Formula & Symmetry & Case & Method & Remark & Result \\
\hline
LaMnBiO6 & P312 & - & HSE06 & not the ground state; without LO-TO splitting & ω_max(Γ) 657 cm⁻¹ \\
AgCdAsS4 & I-4, No. 82 & fixed AgZnAsS4 cell & r2SCAN & - & static dielectric constant κ 9.9 \\
MgCdSe2 & Cm & - & LDA & - & mixing enthalpy with respect to F-43m CdSe and F-43m MgSe 3.767 meV per atom \\
KO3 (potassium oxide) & P21, No. 4 & - & r2SCAN & doubtful: differences from other cells or methods may come from unequal k-meshes, smearings or other settings & lowest ω_opt(Γ) (< 0 if imaginary) 49.01 cm⁻¹ \\
Li2GeSiS4 & Fmm2, No. 42 & - & HSE06 & - & calculated E_g 2.18 eV \\
CCl2F2 & Fdd2, No. 43 & at p = 3 GPa & DD-r2SCANH & - & calculated E_g 9.70 eV \\
Ta3Mn2Fe intermetallic & P4/mmm, No. 123 & - & HSE06 & doubtful: the cell isn't fully relaxed & formation energy per atom 0.29 eV per atom \\
IrIn6 & P4/mmm & - & r2SCAN & - & a-axis lattice constant 4.589 Å; unit-cell edge length c 7.996 Å; mass per unit volume 8.688 g/cm3; mean nearest-neighbor separation 2.902 Å; smallest first-neighbour distance of indium 2.765 Å; longest In bond length in the first coordination shell 3.360 Å \\
BaCO3 & Ama2, No. 40 & - & HSE06 & - & calculated direct band gap 6.104 eV \\
MoPt2-type VPt2 & - & +2% biaxial strain parallel to (001) & MEAM (force field) & without LO-TO splitting & ω_max(Γ) 361 cm⁻¹ \\
LaPtAl3 intermetallic & I4mm, No. 107 & - & BLYP & - & calculated E_g 0.00 eV \\
W2RuN (tungsten ruthenium nitride) & P-6m2, No. 187 & - & r2SCAN & - & (ρλ)_ab 10.62 10⁻¹⁶ Ω m²; ρλ figure of merit for c-axis transport 12.01 10⁻¹⁶ Ω m² \\